Crystal, Symmetry, System, Method, Result
AuAgF6, P312, -, AM05, computed energy gap 0.52 eV
orthorhombic La2CuO4, -, -, WC, DOS near EF (about ±0.4 eV) 0.166 states/eV per atom
TiNbW2Al12, Pmmm, +0.5% strain applied along the [100] axis, PET-OMAD-S (machine-learned potential), strain energy Es 0.157 meV atom⁻¹; σ_uniaxial (tensile > 0) 0.640 GPa
BaPb3, R-3m, -, DFT-PBEsol, DOS near EF (about ±0.4 eV) 0.512 states/eV per atom